Computed values

H-transfer step from adsorbed CH₂C(O)CC(CH)O to the Mo(110) surface, CH₂C(O)CC(CH)O* → CH₂C(O)CC(C)O* + H*
functional: r2SCAN+rVV10//rev-vdW-DF2
remark: the same calculation in rev-vdW-DF2 missed its lab check
ETS − EIS, with the adsorbed reactant as initial state: 0.86 eV

amorphous phase of In-Ga-Zn-O with 1:1:2 cation stoichiometry, O atom (neighbours Zn at 1.94 Å (which has 3 O), Zn at 1.96 Å (4 O), Zn at 2.11 Å (4 O), Zn at 2.26 Å (4 O); 2.72 Å from the defect) at an O vacancy (charge 0; the missing O was bonded to 1 In, 1 Ga and 2 Zn; nearest metals Ga at 1.7 Å, Zn at 1.7 Å, In at 1.8 Å, Zn at 2.3 Å and In at 3.4 Å), 1 eV broadening applied, energy calibrant: measured ZnO peak
functional: r2SCAN with a full core hole
remark: such values missed their lab check; a learned potential made the glass
leading-edge position of the O K-edge XAS at σ_abs = 0.25 Mb: 531.89 eV
center of gravity of the O K-edge absorption from 528 to 548 eV: 538.24 eV
photon energy of the 1st of 2 absorption maxima at the oxygen K edge: 533.3 eV
O K-edge photoabsorption peak location (no. 2 of 2): 541.9 eV